First-principles data

vdW-DF-cx gives AsBiS₃ (#31) (remark: doubtful: it includes the strain energy of another functional's geometry) a mixing energy relative to As₂S₃ and Bi₂S₃ in the Pnma structure of 42.06 meV per atom.